Calculated properties

With scalar-relativistic r2SCAN, we obtain for the isolated neutral Pt–Pb diatomic system (lowest electronic state found, classical scattering by the repulsive part of the potential, by centre-of-mass energy) (remark: not checked against measurements) a momentum transfer cross-section σmt at a collision energy of 100 eV of 6.10 Å², a momentum transfer cross-section σmt at a collision energy of 300 eV of 4.09 Å², a momentum transfer cross-section σmt at a collision energy of 1000 eV of 2.41 Å² and a momentum transfer cross-section σmt at a collision energy of 3000 eV of 1.39 Å².
With r2SCAN+rVV10, we obtain for SiCl4 adsorbed on fluorinated wurtzite ZnO(0001), with 5.6 bridging F per nm² (coverage 0.92 per nm², intact) (remark: the slab has an unscreened polarization field; at best metastable, as a reacted form is lower in r2SCAN+rVV10; a bond of the surface opens) a Q_Bader(adsorbate), net of 0.20 e and a VL shift upon adsorption of -0.01 eV.
Calculations on the Mg_Si-H_i complex in 4H-SiC (4H polytype, charge 0, spin 1/2, on the quasi-cubic site of Si, about C1 symmetry, nucleus: C with 3 Si at 1.82 to 1.84 Å and 1 Mg at 2.06 Å, 3.5 Å from the atom with the most spin) with PBEsol on HSE06 geometries yield an A_iso(¹³C) of 7.71 MHz, a ¹³C anisotropic hyperfine parameter b (A∥ = a + 2b) of 12.3 MHz and a net spin within the atom's Voronoi cell of 0.122 electrons.
Calculations on Ti(CH2)Cl3* → TiCl3* + CH2* on N/Ti-terminated TiN(100) with harmonic transition-state theory on RPBE//rev-vdW-DF2 (remark: an earlier saddle may be higher) yield a log10 kf(200 °C) in s⁻¹ of -9.6, a log10 kf(300 °C) in s⁻¹ of -5.7, a log10 kf(400 °C) in s⁻¹ of -2.9 and a log10 of the site-normalized backward rate constant in s⁻¹ at unit coverages, 300 °C of 7.2.
With r2SCAN ΔSCF on r2SCAN+rVV10 geometries, we obtain for a Cl atom (in Cl5Si2; bonded to Si, and to Zn of the surface) of reacted Si2Cl6 (split into Cl5Si2 (on O and Zn) and Cl (on Ga)) on bare, unpassivated amorphous InGaZnO4 (coverage 0.86 per nm²) (remark: its lab check passed, but had no case like this; one small patch, and a learned potential made the glass; other products may be lower) a Cl 2p3/2 core ionization energy (relative to the vacuum level of the surface with no adsorbate, calibrated using one experimental peak) of 206.38 eV.
Calculations on an In atom (neighbours O at 2.02, 2.08, 2.15, 2.16 and 2.24 Å; nearest metal Ga at 3.35 Å; 3.83 Å from the defect) at an O vacancy (charge +1; the missing O was bonded to 1 In and 2 Ga; nearest metals Ga at 1.5 Å, Ga at 2.1 Å, In at 2.2 Å, Ga at 3.4 Å and Ga at 3.4 Å) in amorphous InGaO_x (In/Ga = 1/2) with r²SCAN (remark: not checked against measurements; a learned potential made the glass; this method's Ga and In couplings were 30 to 70% too small in two measured radicals; the isotropic part lacks core polarization; this form is never the stable one in HSE06) yield a ¹¹⁵In isotropic hyperfine coupling constant of -13.0 MHz, a ¹¹⁵In hyperfine coupling tensor principal component (smallest in magnitude) of -12.6 MHz, an A_mid(¹¹⁵In) (hyperfine principal value of intermediate magnitude) of -13.0 MHz and a principal value of A(¹¹⁵In) with the largest magnitude of -13.3 MHz.
With r2SCAN on r2SCAN+rVV10 geometries, we obtain for a surface Al atom (bonded to 3 O, and to Cl of the adsorbate; 0.6 Å above the adsorbate-free surface's top heavy atom; one of 3 alike) beside reacted PCl3 (split into P (on O) and 3 × Cl (on Al)) on bare α-Al2O3 (0001) substrate (coverage 0.73 per nm²) (remark: other products may be lower) a net Bader charge of the aluminum atom in the ground state of 2.46 e and a Q_Bader of Al (final state, incl. core-hole charge) of 2.87 e.
Calculations on the initial uptake of methylsilane with no inhibitor on bare Si0.5Ge0.5(100), with buckled dimers (p(2×2)) versus amorphous SiO2 with 4.1 OH per nm² (precursor at 10 Pa) with transition-state theory on r2SCAN+rVV10 (no better than guessing on published processes) (remark: this method missed its lab check on sticking probabilities; first steps on ideal surfaces, not a film's selectivity; one patch of a glass that a learned potential made; the slab has a lower form; this approach missed its lab check on selectivity) yield a log10 of the uptake rate on bare SiGe over that on SiO2 (400 °C) of 9.0.